DFT results

At the LDA level, Li2CN2 (space group I4/mmm) (-3% biaxial strain in the (001) plane) shows an electron effective mass of 0.66 mₑ.
At the mBJ level, K$_{3}$AuO (space group Pm-3m) shows an electron effective mass of 0.52 mₑ.
At the SCAN level, InAlN2 (space group R-3m) (+3.38% shear strain between [1-100] and [0001]) (remark: doubtful) shows an electron effective mass of 0.34 mₑ.
According to LDA, rock-salt SrS (space group Fm-3m) (uniaxial [111] strain of +2.4%, laterally clamped) has an electron effective mass of 0.39 mₑ.
According to PBE, GaB$_{2}$N$_{2}$P (space group P3m1) (in the unit cell of AlB$_{2}$N$_{2}$P) has an electron effective mass of 0.42 mₑ.
At the r2SCAN level, Al$_{4}$P$_{3}$N (space group R3m) shows an electron effective mass of 0.23 mₑ.
At the mBJ level, β-NaN$_{3}$ (under uniaxial strain of +1% in the [0001] direction) shows an electron effective mass of 1.80 mₑ.
According to r2SCAN, chalcopyrite LiGaTe$_{2}$ (at 2 GPa) has an electron effective mass of 0.44 mₑ.
At the LDA level, Zn$_{2}$STe (space group P-4m2) (+1.2% equibiaxial strain in (001)) shows an electron effective mass of 0.12 mₑ.
According to PW91, ZrPtGe (space group F-43m) has an electron effective mass of 1.12 mₑ.
As measured, unstrained GaP (F-43m) has an electron mass of 0.35 m_e (298 K). According to PBE+rVV10L, GaP (+1.5% equibiaxial strain in (001)) (remark: doubtful: the k-points may have missed a band edge, or a crossing of bands) has an electron effective mass of 0.32 mₑ.
Experiment gives SnO2 (P42/mnm) at ambient pressure an electron mass of 0.3 m_e (density-of-states). According to PBE, rutile SnO2 (space group P42/mnm) (at 4 GPa) has an electron effective mass of 0.20 mₑ.
According to r²SCAN+D3(BJ), AlN (uniaxial [1-100] strain of +3%, laterally clamped) has an electron effective mass of 0.30 mₑ.
According to r2SCAN, CdP2O6 (space group P-31m) has an electron effective mass of 0.37 mₑ.
At the PBE+D3(BJ) level, CuAu-ordered GaAlN$_{2}$ (space group P-4m2) (+0.8% equibiaxial strain in (001)) shows an electron effective mass of 0.25 mₑ.
According to vdW-DF, Ga2AlP2N (space group Cm) has an electron effective mass of 0.11 mₑ.
According to PBE, Li$_{4}$I$_{3}$Cl (space group Pm-3m) (remark: doubtful) has an electron effective mass of 0.40 mₑ.
As measured, unstrained CdTe (F-43m) has an electron mass of 0.11 m_e (density-of-states). At the revTPSS level, zinc-blende CdTe (space group F-43m) (-2% uniaxial strain along [111]) shows an electron effective mass of 0.08 mₑ.
According to PBE, rock-salt BaS (space group Fm-3m) has an electron effective mass of 0.43 mₑ.
At the PBEsol level, GaAl$_{2}$AsSb$_{2}$ (space group I-4m2) shows an electron effective mass of 0.05 mₑ.
According to LDA, NaAsCO (space group R3m) has an electron effective mass of 0.59 mₑ.
At the PBE level, GaAlBP3 (space group P3m1) (remark: doubtful) shows an electron effective mass of 0.24 mₑ.
At the PBEsol level, LiInO2 (space group I41/amd) (+1% biaxial strain in the (001) plane) shows an electron effective mass of 0.29 mₑ.
According to LDA (VWN), rock-salt SrTe (space group Fm-3m) (+1.6% biaxial strain in the (001) plane) (remark: doubtful) has an electron effective mass of 0.35 mₑ.
At the PBEsol level, InAlPAs (space group Pmm2) (under biaxial strain of -1.5% in the (001) plane, other dimensions fixed) shows an electron effective mass of 0.29 mₑ.
According to LDA+SOC, MgZnSe2 (space group P3m1) has an electron effective mass of 0.12 mₑ.
At the vdW-DF-cx level, RhNaRb2F6 (space group Fm-3m) (cell parameters taken from K2NaRhF6) shows an electron effective mass of 1.96 mₑ.
Experimentally, unstrained InP (F-43m) has an electron mass of 0.0795 m_e. According to PBEsol, InP (under uniaxial strain of +1.2% in the [111] direction) has an electron effective mass of 0.04 mₑ.
According to PBEsol+U, LaYCu$_{2}$O$_{4}$ (space group P2/m) has an electron effective mass of 0.68 mₑ.
As measured, CdS (phase not stated) has an electron mass of 0.2 m_e (isotropic). According to PBEsol, CdS (space group P6$_{3}$mc) has an electron effective mass of 0.11 mₑ.
According to PBEsol, wurtzite BeTe (space group P6$_{3}$mc) (remark: doubtful) has an electron effective mass of 0.36 mₑ.
According to LDA, AlB$_{2}$N$_{2}$P (space group I-4m2) (+1.2% equibiaxial strain in (001)) has an electron effective mass of 0.34 mₑ.